Computed values

## P2ScZr (#166)
PET-OMat-S (machine-learned potential) results
atomic volume: 18.6 Å3/atom

## GeSnY2 (#12), periodic 4/4 multilayer
PBEsol results
DOS within ~0.4 eV of EF: 0.532 states/eV per atom

## MoO4Sn (#109)
r2SCAN results
net magnetization: 0.33 μB per atom

## Bi2Hf (#129)
PBEsol results
formation energy: -0.09 eV per atom